First-principles data

Crystal	Symmetry	Functional	Remark	Formation energy [eV per atom]
CaCdAg4S4	C2/m, no. 12	MS-B86bl	-	-0.44
Pt3Au6ZnHg2	Cmm2, no. 35	DFT-r2SCAN	-	-0.04
LuInN2	I4_1/amd, no. 141	vdW-DF-cx	doubtful: it includes the strain energy of another functional's geometry	-1.10
Ba2Mn3As2O2	I-4m2, no. 119	vdW-DF	doubtful: it includes the strain energy of another functional's geometry	-1.51
Mg2Hg4S3Se3	P2/m	SevenNet-0 (machine-learned potential)	-	-0.41
BeCd2Zn5Te8	R3m, no. 160	DFT-HSE06	-	-0.56
MoTaNb2C2	P3m1, no. 156	mBEEF	doubtful: it includes the strain energy of another functional's geometry	-0.44
Zn6Te5O	P31m, no. 157	DFT-PBEsol	-	-0.50
Co3NiGeSi3	R3	mBEEF	doubtful: it includes the strain energy of another functional's geometry	-0.42
CaMgYWO6	Cm	r2SCAN+D3(BJ)	-	-2.93
MgPtH4	Immm, no. 71	OFR2	-	-0.26
Sn2Cd4SeTe5	P3m1, no. 156	DFT (LDA)	doubtful: it includes the strain energy of another functional's geometry	-0.28
Sc3Ir2Ni	Cmmm, no. 65	DFT-HSE06	doubtful: it includes the strain energy of another functional's geometry	-0.99
Sc2GeS	R-3m, no. 166	PET-OMAD-S (machine-learned potential)	-	-1.44
KGaGeS4	I-4, no. 82	MACE-MPA-0 (machine-learned potential)	-	-0.74
SrCa2Ag2Zn	C2/m, no. 12	DFT-r2SCAN	-	-0.22